First-principles data

crystal, symmetry, theory, computed energy gap [eV]
CaBiAsO6, P312, BEEF-vdW, 1.5
HfPtPdZn intermetallic, I-4m2, revTPSS, 0.0